Computed values

Q: What does r²SCAN give for As-site Si (Si_As) (site 2 of 2) in In₄P₂AsSb (space group Cm) (1 in 4)?
A: The unit-cell edge length a is 28.50 Å, the lattice parameter b is 4.261 Å, the c is 7.547 Å, the mean distance between the dopant and its 4 nearest neighbours is 2.579 Å and the ΔV/V (per-atom volumes) is -0.312 %.

Task: estimate the r²SCAN result for neutral interstitial C (Cᵢ) in Rh₆ZrGe₄ (space group P6̄m2) (33-atom cell, from the pure elements).
Answer: energy of formation 1.85 eV

Task: estimate the GGA-PBEsol result for sinoite (Si₂N₂O).
Answer: calculated largest energy gap near the Fermi level 4.939 eV and calculated energy separation between the highest filled and lowest empty states 4.939 eV

Q: What does GGA-PBEsol give for the (010) surface of NiWO4 (space group P2/c) (11.2 Å film) (remark: not the ground state)?
A: The γ_surf is 1.14 J/m².

Task: estimate the r²SCAN result for MgHg4S4Se (space group Imm2).
Answer: unit-cell edge length a 4.204 Å, lattice parameter b 4.205 Å, c 29.46 Å, crystal density 6.593 g cm⁻³, average distance from each atom to its closest neighbor 2.548 Å and avg. distance from Mg to its 4 NNs 2.460 Å

Task: estimate the vdW-DF-cx result for a (110)-cut slab of PtNb₈ (about 14 Å thick, with Ta for the outermost Nb).
Answer: vacuum work function 4.48 eV

Task: estimate the DFT-LDA result for HfSr₂Te₄(010) surface (space group Pbam) (19.7 Å film).
Answer: electron affinity (EA) 3.84 eV

Task: estimate the SOGGA11 result for In₄N₂PAs (space group Cm).
Answer: average DOS within approximately ±0.4 eV of the Fermi level 0.103 states/eV per atom

Task: estimate the HSE result for LuYCsBr₇ (space group Amm2).
Answer: ΔE_mix vs. Cmmm CsY₂Br₇ and Cmmm CsLu₂Br₇ 0.561 meV/atom

Task: estimate the GGA-PBEsol result for Ga₂TiF₈(010) surface (space group C2/m) (6.9 Å film).
Answer: electron affinity (EA) 4.47 eV

Task: estimate the HSE result for Mg2Cd2S3Se (space group P4/mmm).
Answer: ΔEf -1.03 eV atom⁻¹

Task: estimate the mBEEF result for the (11-20) surface of CaCuAs (space group P-6m2) (6.1 Å film).
Answer: vacuum work function 3.85 eV

Task: estimate the MS0 result for Zn₃Mg₂STe₄(112̄0) surface (space group R3m) (6.4 Å film).
Answer: calculated energy band gap 2.20 eV

Q: What does HSE give for the (010) surface of In2Al3As5 (space group Cm) (4.1 Å film)?
A: The calculated energy band gap is 2.45 eV.

Q: What does MACE-MPA-0 (machine-learned potential) give for Y2FeAl5Ga (space group I4mm)?
A: The bulk modulus B is 81 GPa.

Task: estimate the SOGGA result for Ni₅Co₄ (space group I4/mmm).
Answer: average DOS within approximately ±0.2 eV of the Fermi level 1.039 states/eV per atom, spin polarisation near the Fermi level -69.55 % and largest single-site spin moment (m_max) 1.665 μ_B

Task: estimate the GGA-PBEsol result for As-site Ge (Ge_As) (next to 6 Fe and 3 Mn) in FeMnAs (space group P6̄2m) (1 in 9).
Answer: average DOS within approximately ±0.4 eV of the Fermi level 0.571 states/eV per atom, spin polarisation near the Fermi level -47.34 %, total magnetic moment per cell 39.28 μ_B and largest single-site spin moment (m_max) 2.987 μ_B

Q: What does r²SCAN give for Co-site Pt (Pt_Co) (site 2 of 3) in AlCu₄Co₃ (space group P3m1) (8.33% Pt)?
A: The average DOS within approximately ±0.4 eV of the Fermi level is 0.503 states/eV per atom, the spin polarisation near the Fermi level is -49.51 %, the total magnetic moment per cell is 20.91 μ_B and the largest single-site spin moment (m_max) is 2.015 μ_B.

Task: estimate the HSE result for C-site O (O_C) in TaTiC₂ (space group I4₁/amd) (1 in 16).
Answer: average DOS within approximately ±0.4 eV of the Fermi level 0.214 states/eV per atom

Task: estimate the MS-B86bl result for a neutral vacancy on the Se sublattice (V_Se) (site 2 of 4) in Pt₂TiHfSe₈ (space group P2/m) (24-atom cell).
Answer: average DOS within approximately ±0.4 eV of the Fermi level 0.284 states/eV per atom

Task: estimate the GGA-PBEsol result for ZrScP₂ (space group R3̄m).
Answer: average DOS within approximately ±0.4 eV of the Fermi level 0.346 states/eV per atom

Q: What does WC give for a neutral vacancy on the Al sublattice (V_Al) (next to 5 Al, 1 Nb, 4 Ni and 4 Ru) in Al₄Ni₃Ru₃Nb₂ (space group P1) (36-atom cell)?
A: The average DOS within approximately ±0.4 eV of the Fermi level is 0.537 states/eV per atom.

Q: What does r²SCAN give for the (11-20) surface of In5N3P2 (space group R3m) (5.6 Å film)?
A: The ionization potential is 5.19 eV.

Task: estimate the r²SCAN result for Mo-site W (W_Mo) in MoHfSi (space group P31m) (1 in 9).
Answer: ΔE_sub 0.34 eV